Computed values

With RPBE on rescaled PBEsol geometries, we obtain for a kink in a step parallel to the [011] direction on the (100) facet of cubic Ag [Fm-3m] (calculated on vicinal (29 -5 3) with 10.4 Å wide terraces and a kink–kink distance of 11.5 Å, no reconstruction) (remark: the same calculation in r2SCAN+rVV10 missed its lab check; not converged with the slab's thickness or the k-mesh) an average thermal kink spacing estimated at 25 °C for non-interacting kinks of 6.1 nm and an average thermal kink spacing estimated at 200 °C for non-interacting kinks of 1.8 nm.